DFT results

Calculations on the rubidium copper fluoride RbCuF6 [R-3] with MS1 (remark: doubtful) yield an electron effective mass of 5.10 electron masses.
Calculations on the silver calcium chloride Ag2CaCl4 [C2/m] with DFT (PBEsol) yield a hole mass (harmonic mean over directions) of 1.070 m_e, a shear modulus (Hill average) of 7.04 GPa, a Young's modulus (Hill average) of 19.18 GPa, a Poisson's ratio (Hill average) of 0.362 and a longitudinal speed of sound in a polycrystal of 2.938 km/s.
Calculations on NbCu3Al2 intermetallic [P6_3/mmc] with DFT (r2SCAN) yield a density of 6.824 g/cm³, a mean distance to the nearest neighbour of 2.495 Å, a lattice constant a of 4.116 Å, a lattice constant c of 11.20 Å and a mean distance from the Nb site to its 14 nearest neighbours of 2.809 Å.
Calculations on the cobalt rhodium chloride CoRhCl6 [R-3] with revTPSS yield a magnetic moment of 0.49 μB per atom.
With r2SCAN+D3(BJ), we obtain for C10H9NO2 [P21] (at 4 GPa) a longest distance from O to its first shell of neighbours of 1.215 Å and a change in volume of -16.27 %.
Calculations on MgPt2Ga [Fm-3m] with DFT (PBEsol) yield a formation energy of -0.70 eV per atom.
With hybrid DFT (HSE06), we obtain for YNiCu intermetallic [Pmma] (+2% biaxial strain in the (100) plane) a density of states within about 0.2 eV of the Fermi level of 0.456 states/eV per atom, an energy relative to the unstrained cell of 4.479 meV/atom and a mean in-plane stress, positive in tension of 2.024 GPa.
With r2SCAN+D3(BJ), we obtain for ordered TaMoS3.5Te0.5 [P3m1] (-1% uniaxial strain along [1-100]) a lattice constant a of 3.268 Å, a lattice constant c of 25.01 Å, a density of 6.458 g/cm³, a mean distance to the nearest neighbour of 2.454 Å, a shortest distance from Mo to its first shell of neighbours of 2.397 Å and a longest distance from Mo to its first shell of neighbours of 2.703 Å.
With HLE17, we obtain for Sr2Ca2AsBiO [I4mm] (+3% biaxial strain in the (110) plane) (remark: doubtful) a hole mass (harmonic mean over directions) of 0.363 m_e.
With GW (G0W0@r2SCAN), we obtain for BiS2 [C2/m] (-1.6% uniaxial strain along [001]) a computed smallest direct gap of 1.776 eV.
Measurements on unstrained In3Te4 (hR7, R-3m) find a = 4.27, c = 40.9 Å. Calculations on the indium telluride In3Te4 [R-3m] (+0.8% uniaxial strain along [1-100]) with r2SCAN+D3(BJ) yield a lattice constant a of 4.294 Å, a lattice constant c of 41.14 Å, a density of 6.518 g/cm³, a mean distance to the nearest neighbour of 2.933 Å, a shortest distance from Te to its first shell of neighbours of 2.866 Å and a longest distance from Te to its first shell of neighbours of 3.235 Å.
With MACE-MPA-0 (machine-learned potential), we obtain for the barium technetium oxide Ba2TcO4 [I4/mmm] a bulk modulus of 88 GPa.
Calculations on CaScAl4 intermetallic [Pmma] with DFT-LDA yield a density of states within about 0.4 eV of the Fermi level of 0.529 states/eV per atom.
With DFT-LDA, we obtain for rhombohedral Ba2BiTaO6 (remark: doubtful: the cell's symmetry or starting geometry may have kept it from a lower structure) an electron effective mass of 0.47 electron masses.
Calculations on TiCo intermetallic [Pm-3m] with DFT (r2SCAN) (remark: not the ground state; without LO-TO splitting) yield a highest zone-center phonon of 244 cm⁻¹.
With EAM (force field), we obtain for MgPd4Ag4 [I4/mmm] (+1.5% biaxial strain in the (110) plane) an energy relative to the unstrained cell of 1.909 meV/atom and a mean in-plane stress, positive in tension of 1.166 GPa.
With DFT (r2SCAN), we obtain for MnRhCoAl [P-42m] a magnetic moment of 1.13 μB per atom.
With MS-PBEl, we obtain for the copper bismuth manganese selenide Cu2BiMnSe4 [I-42m] (remark: doubtful: it includes the strain energy of another functional's geometry) a formation energy of -0.23 eV per atom.
With PBEsol+DMFT, we obtain for Co4N [Pm-3m] (at 4 GPa) a largest lasting moment of a d shell in the paramagnet of 1.711 μB and a largest instantaneous moment of a d shell of 1.909 μB.
With DFT (PBEsol), we obtain for Ti3GeSi5 [I4mm] a density of states within about 0.2 eV of the Fermi level of 0.782 states/eV per atom.
Calculations on Mn2Ni3Au3 intermetallic [Pmmm] with MACE-MPA-0 (machine-learned potential) yield a shear modulus (Hill average) of 61.79 GPa, a Young's modulus (Hill average) of 163.0 GPa, a Poisson's ratio (Hill average) of 0.319, a longitudinal speed of sound in a polycrystal of 4.287 km/s, a transverse speed of sound in a polycrystal of 2.211 km/s and an elastic Debye temperature of 303.0 K.
Calculations on As2S3 (arsenic trisulfide) [P2_1/m] with DFT (PBEsol) yield a mean distance from the As site to its 6 nearest neighbours of 2.588 Å.
With hybrid DFT (HSE06), we obtain for SrSn3Ti4O12 [Amm2] (at 16 GPa) a computed band gap of 1.78 eV.
With HISS, we obtain for AuSi4Sb2 [C2/m] (-1% biaxial strain in the (001) plane) a density of states within about 0.2 eV of the Fermi level of 0.209 states/eV per atom, an energy relative to the unstrained cell of 2.261 meV/atom and a mean in-plane stress, positive in tension of -1.782 GPa.
Calculations on PbSiGe6 [I-4] with DFT (r2SCAN) yield a lattice constant a of 5.795 Å, a lattice constant c of 11.59 Å, a density of 5.727 g/cm³, a mean distance to the nearest neighbour of 2.473 Å, a shortest distance from Ge to its first shell of neighbours of 2.433 Å and a longest distance from Ge to its first shell of neighbours of 2.673 Å.
With DFT (r2SCAN), we obtain for GeSiO3 [P2/c] (on the lattice of SnSiO3) (remark: without LO-TO splitting) a highest zone-center phonon of 1165 cm⁻¹.
Calculations on BaCoGa6 intermetallic [P4/mmm] (at 15 GPa) with DFT (r2SCAN) yield a volume of 16.5 Å³ per atom.
With DFT (r2SCAN), we obtain for PbGe2SSe2 [P3m1] (remark: doubtful: the gap is so narrow that the bands may be inverted) a hole mass (harmonic mean over directions) of 0.112 m_e.
With hybrid DFT (HSE06), we obtain for CsHg2AlTe4 [I222] a computed smallest direct gap of 2.160 eV.
With optB88-vdW+U, we obtain for CaCu2Al [R-3m] a density of states within about 0.2 eV of the Fermi level of 0.463 states/eV per atom and a mean Fermi velocity of 7.116 10⁵ m/s.
With DFT (PBEsol), we obtain for the lead cadmium tin telluride Pb2CdSnTe4 [R3m] (at 1.5 GPa) a volume of 30.2 Å³ per atom.
With r2SCAN+SOC, we obtain for AgPd2Zn intermetallic [P4/mmm] (started as Cmmm) a computed band gap of 0.00 eV.